First-principles data

## bare α-Al2O3(0001), C atom (bonded to 3 H and C; one of 2 alike) of intact adsorbed AlMe2(OiPr), coverage 0.73 per nm²
PBEsol ΔSCF on r2SCAN+rVV10 geometries results
remark: not checked against measurements; at best metastable, as a reacted form is lower
C 1s ΔBE relative to C bound to 3 H and C in gas-phase DMAI: -0.30 eV

## a-SiO<sub>2</sub> slab with 4.1 surface OH per nm², reaction O-H* + Hf(MeCp)2Me(OMe) → O-Hf(MeCp)2Me* + MeOH (Hf(MeCp)2Me(OMe) = methoxo(methyl)bis(methylcyclopentadienyl)hafnium) at a full inhibitor layer of (dimethylamino)trimethylsilane (bound by SiMe3(NMe2) + H* → SiC3H9* + C2H7N; 2.8 per nm²), less one molecule per cell,, 1.45 nm² slab cell, gas phase at 10 Pa
transition-state theory on ωB97M-V//r2SCAN+rVV10 results
remark: not checked against measurements; one patch of a glass that a learned potential made; the separated products may be too high; the slab has a lower form; with estimated vibrations
E<sub>a</sub> for desorption of the gaseous product (Arrhenius, 250 °C): 0.62 eV
log10 of the desorption rate constant of the gaseous product in s⁻¹ at 250 °C: 10.7

## gaseous AlH3(py), name: trihydrido(pyridine)aluminium
ωB97M-V without VV10//ωB97X-D3(BJ) results
magnitude of the dipole moment: 7.38 D

## gaseous SiH(CH3)2(OCHO)
ωB97X-D3(BJ) results
permanent electric dipole moment (μ): 1.24 D

## amorphous InGaZnO4 of low density (4.75 g/cm³), Zn atom (neighbours O at 1.96, 1.98, 2.02 and 2.02 Å; nearest metal Zn at 3.08 Å; 4.09 Å from the defect) at an O vacancy holding one H (charge 0; as H on metal; the missing O was bonded to 2 In and 1 Ga; nearest metals Ga at 1.8 Å, In at 2.0 Å, In at 3.0 Å, Zn at 3.1 Å and In at 3.8 Å)
r²SCAN results
remark: a learned potential made the glass; this form is never the stable one in HSE06
s-projected atomic spin population (PAW sphere): 0.001 electrons
atomic p spin population (PAW sphere): 0.003 electrons
local d spin magnetization in the PAW sphere: 0.006 electrons

## aluminum nitride in P6<sub>3</sub>mc, Zn_Al at the (0001) I1 stacking fault, in the q = -1 charge state
r²SCAN results
net atomic charge of Zn from Bader analysis, site nearest the fault plane: 1.09 e
nearest-neighbor distance of Zn on the site nearest the fault plane: 2.016 Å
Bader charge on Zn in the bulk-like region far from the fault: 1.10 e
nearest-neighbor distance of Zn far from the fault: 2.015 Å

## CaNiGa2 in Cmcm, r2SCAN structure, axes a < c < b
GGA-PBEsol results
product of bulk resistivity and electron mean free path for current along a, with constant mean free path: 11.8 ×10⁻¹⁶ Ω m²
b-axis ρ₀λ figure of merit in the constant-mean-free-path approximation: 17.9 ×10⁻¹⁶ Ω m²
resistivity–mean free path product for transport along c, constant-λ approximation: 10.2 ×10⁻¹⁶ Ω m²
product of bulk resistivity and electron mean free path ρ<sub>0λ</sub> (constant λ, conductivity averaged over directions): 12.6 ×10⁻¹⁶ Ω m²

## wurtzite-type GaN with lanthanum substituted on 41.7% of the cation sites, zero pressure, one Ga<sub>28</sub>La<sub>20</sub>N<sub>48</sub> SQS
r2SCAN+rVV10 results
remark: not checked against measurements
κ<sub>⊥</sub> (static, perpendicular to c, fixed strain): 21.23
ε<sub>∥</sub>(0) for E ∥ c at fixed strain: 21.71

## amorphous Ga-Zn-O with Ga:Zn = 1:2, O atom (bonded to 1 Ga and 2 Zn; 3.28 Å from the defect) at interstitial H (charge +1; as a hydroxyl; nearest metals Zn at 2.3 Å, Ga at 2.4 Å, Ga at 2.8 Å, Zn at 3.0 Å and Zn at 3.1 Å)
r²SCAN results
remark: not checked against measurements; a learned potential made the glass; includes a lasting rearrangement of the glass; without the cell's charged background, about 0.2 eV higher per unit of positive charge; with the core hole its sign may differ
O 1s binding energy shift in the initial-state approximation, relative to the O mean in the pristine film: -0.41 eV
initial-state contribution to the O 1s binding energy shift, referenced to the same atom with no defect present: 0.03 eV

## Mo in Im-3m, randomly placed interstitial H atoms, 6.0 per 100 lattice sites
GGA-PBEsol results
shortest H–H distance: 2.71 Å
smallest separation between any hydrogen atom and its nearest molybdenum neighbour: 1.82 Å
shortest Mo–Mo distance: 2.61 Å

## decomposition of surface-bound CH<sub>3</sub>C(C)C(C)CH<sub>3</sub> to surface-bound CH<sub>3</sub>C(C)C(C)CH<sub>2</sub> and hydrogen adatom on Ru(0001)
harmonic transition-state theory on r2SCAN+rVV10//rev-vdW-DF2 results
remark: the same calculation in rev-vdW-DF2 missed its lab check on barriers
log10 of the rate constant of the forward reaction in s⁻¹ at 200 °C: 6.6
log10 of the rate constant of the forward reaction in s⁻¹ at 300 °C: 7.7
log10 of the rate constant of the forward reaction in s⁻¹ at 400 °C: 8.5
lg(k<sub>rev</sub>/s⁻¹) at 300 °C, site-normalised, unit coverages: 5.4

## unsupported 3-cation-layer HfO<sub>2</sub> (111) slab cleaved from the cubic Fm-3m phase, adsorbates: none, symmetry: constrained
r2SCAN+rVV10 results
remark: not checked against measurements
energy of the parent bulk crystal relative to the bulk monoclinic (P21/c) phase: 203.1 meV per cation

## polar orthorhombic (Pca21) ZrO2 with Sc on 3.12% of the cation sites and Ta on 3.12% of the cation sites, stress-free, one quasi-random Zr30ScTaO64 cell, uniform polarization reversal through the tetragonal structure
LDA results
remark: the same calculation in r2SCAN+rVV10 missed its lab check; real films switch at far lower fields
intrinsic switching field from the maximum slope of the energy path, forward: 11.1 MV/cm
intrinsic coercive field from the maximum slope of the switching path, backward: 11.3 MV/cm

## Si in Fd-3m, recoiling Si atom, bonded to 4 Si, 144-atom cell at 0 K, kicked along [-1 0.19 0], 47° from pointing at a bonded neighbour, on a line that passes 1.5 Å from the Si atom 4.3 Å ahead, one trajectory after a recoil of 22.6 eV
RPBE on r2SCAN geometries results
remark: not checked against measurements
maximum potential energy along the trajectory relative to the perfect crystal: 18.04 eV

## gaseous NbFCl2, name: dichlorofluoroniobium
binary-encounter-Bethe (BEB) theory on Hartree-Fock orbitals with an ωB97M-V threshold results
remark: not checked against measurements; Hartree-Fock's electronic state may differ from DFT's
total ionisation cross section σ<sub>ion</sub> for 70 eV electrons: 11.0 Å²
total ionisation cross section σ<sub>ion</sub> for 100 eV electrons: 10.8 Å²
total ionisation cross section σ<sub>ion</sub> for 200 eV electrons: 8.73 Å²
total ionisation cross section σ<sub>ion</sub> for 500 eV electrons: 5.22 Å²
total ionisation cross section σ<sub>ion</sub> for 1000 eV electrons: 3.19 Å²

## bare β-Si3N4(0001), O atom (in O2; bonded to O, and to Si of the surface) of reacted O3 (split into O (on Si) and O2 (on N and Si)), coverage 0.67 per nm²
r2SCAN+rVV10 results
remark: the surface is metastable, as it has a lower form; other products may be lower
d(O–O): 1.57 Å
bond length between adsorbate O and surface Si: 1.67 Å
Δz above the uppermost heavy atom of the adsorbate-free surface: 0.9 Å